{"formula": "In3GaP2Sb2(11-20) surface", "sg": "#160", "case": "6.5 Å thick film", "xc": "r²SCAN", "ionization potential [eV]": 5.14}
{"formula": "Sr5Se4Te(100) surface", "sg": "#87", "case": "9.9 Å thick film", "xc": "HSE12s+SOC", "ionization potential [eV]": 4.86}
{"formula": "lead oxide PbO2", "sg": "#12", "case": "(100) facet, 7.8 Å thick film", "xc": "HISS", "ionization potential [eV]": 9.04}
{"formula": "strontium aluminum arsenide SrAl2As2", "sg": "#194", "case": "(11-20) facet, 8.0 Å thick film", "xc": "GGA-PBEsol", "ionization potential [eV]": 3.67}
{"formula": "Al4PAsSb2(11-20) surface", "sg": "#156", "case": "6.2 Å thick film", "xc": "HSE", "ionization potential [eV]": 5.55}
{"formula": "indium gallium nitride In4GaN5", "sg": "#44", "case": "(100) facet, 3.4 Å thick film", "xc": "HSEsol", "ionization potential [eV]": 5.92}
{"formula": "zinc-blende BP(110) surface", "case": "9.6 Å thick film", "xc": "DFT-LDA", "ionization potential [eV]": 5.75}
{"formula": "potassium tantalum oxide KTaO3", "sg": "#148", "case": "(11-20) facet, 5.4 Å thick film", "xc": "HISS", "ionization potential [eV]": 7.66}
{"formula": "barium copper bismuth selenide BaCuBiSe3", "sg": "#11", "case": "(010) facet, 4.2 Å thick film", "xc": "AM05", "ionization potential [eV]": 4.14}
{"formula": "lanthanum oxide La2O3", "sg": "#167", "case": "(0001) facet, 5.1 Å thick film", "xc": "r2SCAN+D4", "ionization potential [eV]": 3.52}
{"formula": "YSeF(101) surface", "sg": "#129", "case": "10.1 Å thick film", "xc": "GGA-PBEsol", "ionization potential [eV]": 4.58}
{"formula": "Cu2HfS2Se(100) surface", "sg": "#12", "case": "9.2 Å thick film", "xc": "HSE12", "ionization potential [eV]": 5.57}
{"formula": "PbCdOCl2(001) surface", "sg": "#14", "case": "8.9 Å thick film", "xc": "HSE", "ionization potential [eV]": 7.40}
{"formula": "gold aluminum sulfide AuAlS2", "sg": "#166", "case": "(11-20) facet, 12.3 Å thick film", "xc": "TASK", "ionization potential [eV]": 6.12}
{"formula": "Ti3AsSe3(0001) surface", "sg": "#176", "case": "7.0 Å thick film", "xc": "HSE", "remark": "doubtful: this k-mesh is coarse for a metal", "ionization potential [eV]": 4.77}
{"formula": "cesium lead thallium bromide CsPbTlBr6", "sg": "#149", "case": "(11-20) facet, 3.8 Å thick film", "xc": "HSE", "ionization potential [eV]": 7.09}
{"formula": "o-ErMnO3(001) surface", "case": "5.2 Å thick film", "xc": "HSE", "ionization potential [eV]": 6.57}
{"formula": "Cs2VF4", "sg": "I4/mmm", "case": "(001) surface, 14.6 Å film", "xc": "r2SCAN+D3(BJ)-ATM", "remark": "not the ground state", "ionization potential [eV]": 0.90}
{"formula": "AlSCl", "case": "nanosheet", "xc": "HSEsol", "remark": "doubtful", "ionization potential [eV]": 8.79}
{"formula": "InGa3PAs3(11-20) surface", "sg": "#160", "case": "10.1 Å thick film", "xc": "HSEsol+SOC", "ionization potential [eV]": 5.38}
{"formula": "CdGaNO(010) surface", "sg": "#29", "case": "13.8 Å thick film", "xc": "HISS", "ionization potential [eV]": 5.71}
{"formula": "cesium thallium chloride Cs4TlCl5", "sg": "#79", "case": "(110) facet, 7.6 Å thick film", "xc": "N12", "ionization potential [eV]": 4.85}
{"formula": "Sr2Zn2GeSn(11-20) surface", "sg": "#187", "case": "8.9 Å thick film", "xc": "DFT-LDA", "ionization potential [eV]": 3.70}
{"formula": "hafnium zirconium sulfide HfZrS4", "case": "neutral point defect V_Hf in a sheet, simulation box of 24 atoms", "xc": "r2SCAN+D3(BJ)-ATM", "ionization potential [eV]": 6.60}
{"formula": "Al2CS", "sg": "I-42d", "case": "(110) surface, 7.1 Å film", "xc": "WC", "ionization potential [eV]": 5.22}
{"formula": "CuGe2P3(100) surface", "sg": "#44", "case": "7.6 Å thick film", "xc": "MS1", "ionization potential [eV]": 5.12}
{"formula": "InGa4P4As(010) surface", "sg": "#8", "case": "3.9 Å thick film", "xc": "r²SCAN", "ionization potential [eV]": 5.71}
{"formula": "Rb5Cl4I(110) surface", "sg": "#12", "case": "13.4 Å thick film", "xc": "mTASK", "ionization potential [eV]": 5.59}
{"formula": "calcium manganese chloride CaMnCl6", "case": "neutral point defect V_Cl in a sheet, simulation box of 32 atoms", "xc": "r²SCAN", "ionization potential [eV]": 7.49}
{"formula": "AgZn2BO4", "sg": "I-42m", "case": "(100) surface, 11.8 Å film", "xc": "HSE03", "ionization potential [eV]": 7.20}
{"formula": "CaTlSbCl6(11-20) surface", "sg": "#149", "case": "7.0 Å thick film", "xc": "mBEEF", "ionization potential [eV]": 7.32}
{"formula": "scandium bismuth oxide ScBiO3", "sg": "#14", "case": "(001) facet, 3.8 Å thick film", "xc": "TM", "ionization potential [eV]": 5.88}